r2SCAN+rVV10 predicts that Hf<sub>2</sub>CuAl<sub>3</sub>(0001) [R-3m, no. 166] has a surface energy of 2.3 J m⁻².